First-principles data

When the point defect V_N in Li2 Mg2 N1 O9 P3 (space group P213) is calculated with r2SCAN with HSE06 band edges, the zero phonon line (hole capture at charge 0) is 4.55 eV, the relaxation energy (hole capture at charge 0) is 2.75 eV, the mean phonon energy (hole capture at charge 0) is 48 meV, the classical barrier to nonradiative capture (hole capture at charge 0) is 0.30 eV, the emission peak if radiative (hole capture at charge 0) is 1.80 eV and the emission width at 300 K (hole capture at charge 0) is 1.00 eV. We ran r2SCAN with HSE06 band edges on Ge1 O5 Pb3 (space group P21) and found that its n type limit below conduction band is 0.33 eV.